SevenNet-l3i5+D3(BJ) (machine-learned potential) predicts that rhombohedral InGaSe2 (indium gallium selenide) in R3m, rhombohedral has a volume of 26.9 Å³/atom.
DFT (LDA) gives anti-litharge copper monoiodide (-2% uniaxial strain parallel to [110]) a minimum optical phonon frequency ω_min at the Γ point (imaginary modes negative) of 41.82 cm⁻¹.
MACE-MPA-0+D3(BJ) (machine-learned potential) predicts that Ga3AlAs4 in P3m1 (+1.5% uniaxial strain along [0001]) has an E_strain of 2.235 meV atom⁻¹ and a σ (uniaxial, tension positive) of 2.060 GPa.
PBEsol0 gives cubic SnSiO4 in F-43m, cubic a calculated band gap of 5.43 eV.
MACE-MPA-0 (machine-learned potential) predicts that orthorhombic Sr2HfNbO6 (strontium hafnium niobium oxide) in Pmmm, orthorhombic has a polycrystalline shear modulus in the Voigt-Reuss-Hill approximation of 82.76 GPa, an E_VRH of 212.2 GPa, a Poisson's ratio (Hill) of 0.282, a longitudinal sound speed in the polycrystalline material of 6.490 km/s, a transverse acoustic velocity v_T in polycrystalline form of 3.577 km/s and a Debye temperature from elastic constants of 493.3 K.
DFT-r2SCAN gives L10 ZnPd in P4/mmm, tetragonal a DOS within ~0.2 eV of E_F of 0.211 states/eV per atom and an average electron speed at the Fermi level of 10.97 10⁵ m/s.
revTPSS gives rhombohedral InBr3 (indium tribromide) in R-3c, rhombohedral a m_e* of 0.31 mₑ.
DFT-PBE predicts that rhombohedral Fe5CuSe6 (iron copper selenide) in R-3, rhombohedral has an a-axis length of 6.601 Å, a c of 15.35 Å, a calculated density of 7.023 g/cm³, an average nearest-neighbor distance of 2.469 Å, a minimum first-shell coordination distance d_min of Fe of 2.425 Å and a d_max from Fe to its first coordination shell of 2.640 Å.